In the lab, TlCl (Pm-3m) shows a smallest direct gap of 3.42 eV. Within GW (G0W0@LDA), rock-salt TlCl in Fm-3m is found to have a calculated smallest direct gap of 3.794 eV.

tetragonal HfTiO4 in I-4m2 was studied in GW (G0W0@PBE), where its calculated smallest direct gap equals 4.148 eV.

cubic CdZnIn4O8 in F-43m was studied in PBEsol, where its calculated smallest direct gap equals 1.147 eV.

Within AM05, rhombohedral YSc4In2N7 in R3m ((11-20) plane strained biaxially by -2%) is found to have a calculated smallest direct gap of 1.258 eV.

Within r²SCAN, a 2D form of WSe2 is found to have a calculated smallest direct gap of 1.816 eV.

Within AM05, WMoO6 in Fm-3m (remark: doubtful: the gap is so narrow that the bands may be crossed or inverted) is found to have a calculated smallest direct gap of 0.054 eV.

Within HSE06@PBE, monoclinic KY2AgO4 in C2/m ((010) plane strained biaxially by -1.6%) is found to have a calculated smallest direct gap of 4.223 eV.

As measured, unstrained CaCl2 (Pnnm) has a band gap of 10.5 eV (single crystal, XPS and quantum yield). Within HSE06+D3(BJ), cubic CaCl2 in Fm-3m ((001) plane strained biaxially by +3%) is found to have a calculated smallest direct gap of 6.115 eV.